| crystal | symmetry | system | method | remark | Fermi contact hyperfine parameter a of ¹¹⁵In [MHz] | ¹¹⁵In dipolar hyperfine coupling T (A∥ = A_iso + 2T) [MHz] |
|---|---|---|---|---|---|---|
| GaInO4Zn | P2/m | vacancy–H complex (Vac_In–H_i), Ga and Zn ordered in rows, charge -1, spin 1/2, on the In site with 6 O at a mean 2.19 Å, about Cs symmetry, nucleus: In with 6 O at 2.10 to 2.27 Å, 2.23 Å from the atom with the most spin, mean of 2 alike | DD-PBE0 on HSE06 geometries | the isotropic part lacks core polarization | -75.9 | -2.12 |
| bixbyite In2O3 | Ia-3 | F–F complex (F_i–F_i), charge -1, spin 1/2, about C1 symmetry, nucleus: In with 6 O at 2.12 to 2.26 Å, 2.26 Å from the atom with the most spin | r2SCAN on HSE06 geometries | the isotropic part lacks core polarization | -63.7 | -2.01 |